Compound & Method & Remark & Result \\
\hline
the reaction Al(N(CH3)2)(CH3)2* → Al(N(CH3)2)(CH3)* + CH3* on Mo(111) & harmonic transition-state theory on r2SCAN+rVV10//rev-vdW-DF2 & the same calculation in rev-vdW-DF2 missed its lab check on barriers; the saddle has no imaginary mode on a rigid slab & log10 k$_{f}$(200 °C) in s⁻¹ 7.6; log10 k$_{f}$(300 °C) in s⁻¹ 8.5; log10 k$_{f}$(400 °C) in s⁻¹ 9.0; log10 of the backward rate constant in site⁻¹ s⁻¹ at 300 °C and unit coverages 8.4; log₁₀ of the surface reaction probability per collision from the gas phase at 300 °C 0.0 \\
reaction Ru(EtCp)* → Ru(cyclo[C(CH2CH2)CHCHCHCH])* + H* on Ru(10-11) & harmonic transition-state theory on r2SCAN+rVV10//rev-vdW-DF2 & the same calculation in rev-vdW-DF2 missed its lab check on barriers & log10 k$_{f}$(200 °C) in s⁻¹ 7.0; log10 k$_{f}$(300 °C) in s⁻¹ 7.9; log10 k$_{f}$(400 °C) in s⁻¹ 8.5; log10 of the backward rate constant in site⁻¹ s⁻¹ at 300 °C and unit coverages 4.5 \\